First-principles data

r2SCAN ΔSCF on r2SCAN+rVV10 geometries predicts that a Nb atom (bonded to 5 Cl, and to 3 O of the surface) of intact adsorbed NbCl5 on Al₂O₃(0001) (α phase, clean surface) (0.73 nm⁻² coverage) (remark: not checked against measurements; at best metastable, as a reacted form is lower; less sure for a transition metal in a compound) has a Nb 3d5/2 binding-energy shift excluding final-state relaxation, relative to Nb coordinated to 5 Cl in gaseous NbCl₅ of -0.02 eV.